{"formula": "bare, unpassivated amorphous InGaZnO4", "case": "surface Zn atom (bonded to 4 O; 1.7 Å below the adsorbate-free surface's top heavy atom) beside reacted ZnMe2 (split into CH3Zn (on O) and CH3 (on In)), coverage 0.86 per nm²", "xc": "r2SCAN+rVV10", "remark": "one small patch, and a learned potential made the glass; other products may be lower", "length of the shortest zinc–oxygen bond [angstrom]": 1.86, "distance from Zn to its farthest bonded O neighbor [angstrom]": 2.27}